First-principles data

cubic RuSi (space group No. 221), Ag diffusing by the vacancy mechanism, on Si's site, paired with a vacancy of Si / r2SCAN meta-GGA (remark: not checked against measurements; activation energies built on it missed their lab check) / migration barrier (in all three dimensions) 2.40 eV / top of the highest hop in which the guest moves (above the lowest guest-vacancy pair) 2.40 eV
cubic NiSi₂ (space group No. 225), Os diffusing by the vacancy mechanism, on Ni's site, paired with a vacancy of Ni / PBEsol on r²SCAN geometries (remark: not checked against measurements; activation energies built on it missed their lab check) / migration barrier (in all three dimensions) 4.42 eV / top of the highest hop in which the guest moves (above the lowest guest-vacancy pair) 4.42 eV